Simulation summary

Q: What does CCSD(T)//PBE0-D3(BJ) give for the gas-phase reaction ScCp2(NEtMe) → ScCp2 + NEtMe (remark: not checked against measurements)?
A: The bond dissociation enthalpy at 298 K is 334.4 kJ/mol.

Q: What does PBE0-D3(BJ) give for the gas-phase reaction Mg(OiPr)2 → Mg(OiPr) + OiPr (remark: not checked against measurements)?
A: The bond dissociation enthalpy at 298 K is 369.9 kJ/mol and the reaction entropy at 298 K and 1 bar is 166 J/(mol K).

Q: What does ωB97M-V//PBE0-D3(BJ) give for the gas-phase reaction InH2(SH) → InH2 + SH (remark: not checked against measurements)?
A: The bond dissociation enthalpy at 298 K is 333.1 kJ/mol, the Gibbs energy of reaction at 298 K and 1 bar is 292 kJ/mol, the Gibbs energy of reaction at 500 K and 1 bar is 263 kJ/mol and the Gibbs energy of reaction at 700 K and 1 bar is 236 kJ/mol.

Task: estimate the ωB97M(2)//PBE0-D3(BJ) result for the gas-phase reaction Co(CO)2(NO)(PH3) → Co(CO)(NO)(PH3) + CO (remark: this method missed its lab check; the functionals disagree widely; far from the other functionals).
Answer: bond dissociation enthalpy at 298 K 272.5 kJ/mol